Computed values

When osmium incorporated on the silicon sublattice in quartz (silica) [No. 154] (charge +1, spin 1/2, about C2 symmetry, nucleus: O with 1 Si at 1.67 Å and 1 Os at 1.80 Å, 1.8 Å from the atom with the most spin, mean of 2 alike) is calculated with r²SCAN on HSE06 geometries, the ¹⁷O NQCC is -5.13 MHz and the net spin within the atom's Voronoi cell is 0.086 electrons.
We ran r²SCAN on HSE06 geometries on Si on Hf's site in HfO2 [Pca21] (charge -1, spin 1/2, about C1 symmetry, nucleus: O with 1 Si at 1.68 Å and 2 Hf at 2.17 to 2.22 Å, 1.68 Å from the atom with the most spin) (remark: the electron may be partly the host's own; the sign means little, as η is near 1) and found that its ¹⁷O NQCC is 3.10 MHz.